compound  case  functional  remark  ⁷¹Ga quadrupole coupling C_Q (eQV_zz/h) [MHz]
low-density amorphous structure of InGaZnO₄ at 4.75 grams per cubic centimetre  Ga atom (bonded to 4 O at 1.82 to 1.94 Å), quenched sample no. 8, free of defects  LAK on r2SCAN geometries  such values missed their lab check; a learned potential made the glass  -24.5